aluminum nitride (AlN), oxygen–vacancy complex (O_N–V_N), q = 0 by r2SCAN meta-GGA (remark: such values missed their lab check) -> initial-state N 1s core-level binding-energy shift relative to the perfect crystal, averaged over 2 atoms 4.7 Å from the defect center -0.18 eV